Simulation summary

| formula | space group | method | density [g/cm³] | energy above competing phases [meV/atom] | cohesive energy [eV/atom] |
|---|---|---|---|---|---|
| AcNbO4 | P2/c | DFT (r2SCAN) | 7.20 | 23 | 6.95 |